{"compound": "diamond cubic Si", "space_group": "Fd-3m", "system": "iridium substitutional (IrSi), charge 0, spin 1/2, about C3v symmetry, nucleus: Si with 4 Si at 2.35 to 2.36 Å, 3.95 Å from the atom with the most spin, mean of 3 alike", "method": "HSE06", "remark": "the isotropic part lacks core polarization", "A_iso(²⁹Si) [MHz]": -40.5, "anisotropic ²⁹Si hyperfine constant b (A∥ = a + 2b) [MHz]": -5.52}